Task: estimate the rev-vdW-DF2 result for H$_{2}$O$_{2}$ coadsorbed with acac on Ir(111) (acac preadsorbed at 3.1 nm⁻²) (1.61 nm² cell, acac: acetylacetonate) (remark: this method missed its lab check on clean surfaces; the layer has a lower arrangement that the search missed; the search may have missed a lower arrangement of the layer; the clean surface's cell may differ in width; it binds differently on the clean surface).
Answer: change in adsorption energy from the clean surface (positive if weaker) 0.21 eV

Q: What does rev-vdW-DF2 give for Rh(acac)(CO)2 adsorbed on Rh(111) precovered with 11.4 Al per nm² (1.57 nm² cell, acac: acetylacetonate) (remark: this method missed its lab check on clean surfaces; the surface itself rearranges; a bond is so stretched that an adsorbate may be little more than its pieces; it may split as it lands; the layer has a lower arrangement that the search missed; the search may have missed a lower arrangement of the layer; it binds differently on the clean surface)?
A: The change in adsorption energy from the clean surface (positive if weaker) is -0.88 eV.

Q: What does RPBE//rev-vdW-DF2 give for MoBr$_{4}$ on the (110) surface of molybdenum precovered with 10.7 CO species per nm² (1.12 nm² surface supercell) (remark: the same calculation in rev-vdW-DF2 missed its lab check on clean surfaces; it may split as it lands; a ligand has nearly left the adsorbed molecule; an adsorbed state may be short-lived; it binds differently on the clean surface)?
A: The change in adsorption energy from the clean surface (positive if weaker) is 4.81 eV.

Task: estimate the RPBE//rev-vdW-DF2 result for SiH$_{3}$SiH$_{2}$SiH$_{2}$ on Si-terminated Mo$_{3}$Si(110) with 14.8 F atoms per nm² preadsorbed (1.35 nm² surface supercell) (remark: the same calculation in rev-vdW-DF2 missed its lab check on clean surfaces; the surface itself rearranges; the layer rearranges into a lower form than its reference; an adsorbate has partly split; the layer has a lower arrangement that the search missed; may include a further rebuilding of the surface).
Answer: change in adsorption energy from the clean surface (positive if weaker) 1.84 eV

Task: estimate the rev-vdW-DF2 result for SiH3SiHSiH3 adsorbed on Ru/Si-terminated CsCl-type RuSi(110) precovered with 7.2 Cl per nm² (0.97 nm² cell) (remark: this method missed its lab check on clean surfaces; the surface itself rearranges; the layer rearranges into a higher form than its reference, and a lower one may exist; an adsorbate has partly split; an adsorbed state may be short-lived; a bond is so stretched that an adsorbate may be little more than its pieces; the clean surface was searched harder than the layer).
Answer: change in adsorption energy from the clean surface (positive if weaker) 1.36 eV

Task: estimate the RPBE//rev-vdW-DF2 result for the Ni(CO)$_{4}$ adsorbate on the NiAl(110) slab with mixed Al–Ni termination and a pre-existing adlayer of 6.4 CO units per nm² (0.94 nm² surface supercell) (remark: the same calculation in rev-vdW-DF2 missed its lab check on clean surfaces; an adsorbed state may be short-lived; it binds differently on the clean surface).
Answer: change in adsorption energy from the clean surface (positive if weaker) 0.69 eV

Q: What does rev-vdW-DF2 give for SiHCl$_{2}$ at Si-terminated MoSi$_{2}$(112) (tetragonal polymorph) precovered by 2.4 (CH$_{3}$)$_{3}$CN per nm² (1.65 nm² surface supercell) (remark: this method missed its lab check on clean surfaces; the layer rearranges into a higher form than its reference, and a lower one may exist; an adsorbed state may be short-lived; the clean surface's cell may differ in width)?
A: The change in adsorption energy from the clean surface (positive if weaker) is 0.51 eV.

Task: estimate the RPBE//rev-vdW-DF2 result for the Ti(CH$_{3}$)Cl$_{3}$ adsorbate on the Al termination of Al$_{3}$Ti(110) with an existing C$_{2}$H$_{5}$ adlayer (5.7 C$_{2}$H$_{5}$ nm⁻²) (1.4 nm² surface supercell) (remark: the same calculation in rev-vdW-DF2 missed its lab check on clean surfaces; an adsorbed state may be short-lived; it binds differently on the clean surface).
Answer: change in adsorption energy from the clean surface (positive if weaker) 1.14 eV

Task: estimate the r2SCAN+rVV10//rev-vdW-DF2 result for Ni(CH$_{2}$CHCH$_{2}$)$_{2}$ adsorbed on Ni-terminated δ-Ni$_{2}$Si(100) (axes b < a < c) precovered with 5.7 Cl per nm² (1.05 nm² surface supercell) (remark: the same calculation in rev-vdW-DF2 missed its lab check on clean surfaces; it binds differently on the clean surface).
Answer: change in adsorption energy from the clean surface (positive if weaker) 1.35 eV

Q: What does r2SCAN+rVV10//rev-vdW-DF2 give for NbBr$_{5}$ on Si-terminated NbSi$_{2}$(10$\bar{1}$2) with 9.8 H atoms per nm² preadsorbed (1.53 nm² surface supercell) (remark: the same calculation in rev-vdW-DF2 missed its lab check on clean surfaces; the surface itself rearranges; the layer rearranges into a higher form than its reference, and a lower one may exist; it may split as it lands; an adsorbed state may be short-lived)?
A: The change in adsorption energy from the clean surface (positive if weaker) is 1.47 eV.

Task: estimate the RPBE//rev-vdW-DF2 result for SiH$_{3}$CH$_{3}$ adsorbed on the Si-precovered (13.7 nm⁻²), Co/Si-terminated (100) surface of CoSi (1.17 nm² surface supercell) (remark: the same calculation in rev-vdW-DF2 missed its lab check on clean surfaces; it may split as it lands; it binds differently on the clean surface).
Answer: change in adsorption energy from the clean surface (positive if weaker) 0.71 eV

Q: What does r2SCAN+rVV10//rev-vdW-DF2 give for Ti(C$_{6}$H$_{6}$)$_{2}$(ads) on C54-TiSi$_{2}$(111) (Si-term., 8.8 Cl/nm² preadsorbed) (1.82 nm² surface supercell) (remark: the same calculation in rev-vdW-DF2 missed its lab check on clean surfaces; the surface itself rearranges; an adsorbed state may be short-lived; the layer has a lower arrangement that the search missed; may include a further rebuilding of the surface; it binds differently on the clean surface)?
A: The change in adsorption energy from the clean surface (positive if weaker) is -0.28 eV.

Q: What does optB88-vdW//rev-vdW-DF2 give for Ru(chd)(CO)3 adsorbed on Ru(10-15) precovered with 5.9 O per nm² (1.69 nm² cell, chd: 1,3-cyclohexadiene) (remark: the same calculation in rev-vdW-DF2 missed its lab check on clean surfaces; a ligand is bound by another atom than usual; the layer rearranges into a higher form than its reference, and a lower one may exist; an adsorbed state may be short-lived; it may split as it lands; the search may have missed a lower arrangement of the layer; it binds differently on the clean surface)?
A: The change in adsorption energy from the clean surface (positive if weaker) is 1.71 eV.

Q: What does RPBE//rev-vdW-DF2 give for SiH$_{2}$I adsorbed on Si-terminated CoSi$_{2}$(111) carrying 3.4 preadsorbed C2H5C5H4 per nm² (1.49 nm² surface supercell) (remark: the same calculation in rev-vdW-DF2 missed its lab check on clean surfaces; the layer rearranges into a higher form than its reference, and a lower one may exist; the layer has a lower arrangement that the search missed; the clean surface's cell may differ in width)?
A: The change in adsorption energy from the clean surface (positive if weaker) is 0.44 eV.

Q: What does r2SCAN+rVV10//rev-vdW-DF2 give for CO2 adsorbed on Si-terminated tetragonal WSi2(112) precovered with 9.6 CO per nm² (1.24 nm² cell) (remark: the same calculation in rev-vdW-DF2 missed its lab check on clean surfaces; the surface itself rearranges; the layer rearranges into a lower form than its reference; an adsorbed state may be short-lived; the layer has a lower arrangement that the search missed; the search may have missed a lower arrangement of the layer; may include a further rebuilding of the surface; the layer is metastable; it binds differently on the clean surface)?
A: The change in adsorption energy from the clean surface (positive if weaker) is 1.75 eV.

Task: estimate the r2SCAN+rVV10//rev-vdW-DF2 result for CH3 adsorbed on Al/Sc-terminated Al3Sc(111) precovered with 2.5 acac per nm² (2.03 nm² cell, acac: acetylacetonate) (remark: the same calculation in rev-vdW-DF2 missed its lab check on clean surfaces; the clean surface's cell may differ in width).
Answer: change in adsorption energy from the clean surface (positive if weaker) 0.26 eV

Task: estimate the RPBE//rev-vdW-DF2 result for the Al(CH$_{3}$)$_{2}$Cl adsorbate on the RhAl(110) slab with mixed Al–Rh termination and a pre-existing adlayer of 7.9 CH$_{3}$ units per nm² (1.01 nm² surface supercell) (remark: the same calculation in rev-vdW-DF2 missed its lab check on clean surfaces; it binds differently on the clean surface).
Answer: change in adsorption energy from the clean surface (positive if weaker) 0.71 eV

Q: What does r2SCAN+rVV10//rev-vdW-DF2 give for the Ta(CH$_{3}$)$_{3}$Cl$_{2}$ adsorbate on the Al termination of Al$_{3}$Ta(110) with an existing CH$_{3}$CH(CH$_{2}$)CH$_{3}$ adlayer (3.6 CH$_{3}$CH(CH$_{2}$)CH$_{3}$ nm⁻²) (1.4 nm² surface supercell) (remark: the same calculation in rev-vdW-DF2 missed its lab check on clean surfaces; it binds differently on the clean surface)?
A: The change in adsorption energy from the clean surface (positive if weaker) is 0.05 eV.

Q: What does RPBE//rev-vdW-DF2 give for SiH$_{2}$Cl$_{2}$ adsorbed on Si-terminated MnP-type RhSi(011) (axes b < a < c) precovered with 8.8 Cl per nm² (1.58 nm² surface supercell) (remark: the same calculation in rev-vdW-DF2 missed its lab check on clean surfaces; an adsorbed state may be short-lived)?
A: The change in adsorption energy from the clean surface (positive if weaker) is 0.03 eV.

Task: estimate the rev-vdW-DF2 result for Al(CH3)3 adsorbed on Al-terminated θ-CuAl2(001) precovered with 1.1 iPr-amd per nm² (1.83 nm² cell, iPr-amd: N,N'-diisopropylacetamidinate) (remark: this method missed its lab check on clean surfaces; the clean surface's cell may differ in width).
Answer: change in adsorption energy from the clean surface (positive if weaker) 0.00 eV